Computed values

ScZr9In2 in P4/mmm, neutral antisite Sc on the In sublattice (Sc(In)), pure-element reservoirs, 24-atom supercell / AM05 (remark: doubtful: it includes the strain energy of another functional's geometry) / formation energy: 1.33 eV
Cs2GeBr6 in Fm-3m, neutral Ge vacancy, 36-atom cell, from the pure elements / BEEF-vdW (remark: doubtful: it includes the strain energy of another functional's geometry) / formation energy: 4.93 eV
CoPt2Al4 in R-3m, neutral Al-on-Pt antisite, 28-atom cell, from the pure elements / OFR2 (remark: doubtful: it includes the strain energy of another functional's geometry) / formation energy: 3.38 eV
Sc5CuS8 in F-43m, neutral antisite Cu on the S sublattice (Cu(S)) (next to 4 Sc), pure-element reservoirs, 28-atom supercell / DFT-HSE06 (remark: doubtful: it includes the strain energy of another functional's geometry) / formation energy: 5.69 eV
CaSiF6 in Fm-3m, neutral Ca vacancy, 32-atom cell, from the pure elements / r²SCAN+D3(BJ) (remark: doubtful: it includes the strain energy of another functional's geometry) / formation energy: 15.77 eV
HfZrS3Te in P-3m1, neutral S vacancy (site 2 of 3), 36-atom cell, from the pure elements / MS0 (remark: doubtful: it includes the strain energy of another functional's geometry) / formation energy: 3.85 eV
Ru3CuAl4 in Pmmm, neutral Ru vacancy (V(Ru)) (14-fold site), pure-element reservoirs, 32-atom supercell / r²SCAN+SOC (remark: doubtful: it includes the strain energy of another functional's geometry) / formation energy: 2.02 eV
Pt2CuAl6 in Immm, neutral Al-on-Pt antisite, 36-atom cell, from the pure elements / DFT-HSE06 (remark: doubtful: it includes the strain energy of another functional's geometry) / formation energy: 2.99 eV
SnGe7Se7Te in Pm, neutral antisite Ge on the Se sublattice (Ge(Se)) (site 2 of 7), pure-element reservoirs, 32-atom supercell / rVV10 / formation energy: 1.99 eV
SnPt2S2Se4 in Cm, neutral antisite Sn on the Pt sublattice (Sn(Pt)) (next to 6 Se), pure-element reservoirs, 36-atom supercell / HSE06+D3(BJ) (remark: doubtful: it includes the strain energy of another functional's geometry) / formation energy: -0.17 eV
MnPt3O6 in Cmmm, neutral Pt vacancy (V(Pt)) (6-fold site), pure-element reservoirs, 30-atom supercell / DFT (LDA) (remark: not the ground state; doubtful: it includes the strain energy of another functional's geometry) / formation energy: 1.58 eV
ruthenium metal in R-3m, neutral H in an interstitial position (H(i)), pure-element reservoirs, 36-atom supercell / DFT-r2SCAN / formation energy: 0.30 eV